DFT results

bare InAs (110) substrate, surface In atom (bonded to 3 As, and to C of the adsorbate; 0.1 Å below the adsorbate-free surface's top heavy atom) beside the adsorbed product of the step AlMe3 → AlMe2* + Me*, at a coverage of 0.64/nm² by r2SCAN ΔSCF on r2SCAN+rVV10 geometries (remark: its lab check passed, but had no case like this; the product may have lower forms) → In 3d5/2 binding energy shift relative to the substrate peak -0.26 eV, initial-state term of ΔEB(In 3d5/2) relative to the substrate line -0.51 eV, relaxation contribution to the In 3d5/2 chemical shift with respect to the substrate peak 0.25 eV
bare InP (110) substrate, surface In atom (bonded to 3 P, and to N of the adsorbate; 0.4 Å below the adsorbate-free surface's top heavy atom) beside intact adsorbed pyridine, at a coverage of 0.68/nm² by HSE06 ΔSCF on r2SCAN+rVV10 geometries (remark: its lab check passed, but had no case like this) → In 3d5/2 binding energy shift relative to the substrate peak 0.03 eV
hydroxyl-covered monoclinic HfO2(-111) with OH densities of 2.3 nm⁻² (terminal) and 2.3 nm⁻² (bridging), In atom (bonded to 3 Cl, and to 2 O of the surface) of intact adsorbed InCl3, at a coverage of 0.76/nm² by PBEsol ΔSCF on r2SCAN+rVV10 geometries (remark: not checked against measurements) → shift in In 3d5/2 core ionisation energy relative to indium attached to 3 Cl in InCl3 gas -2.99 eV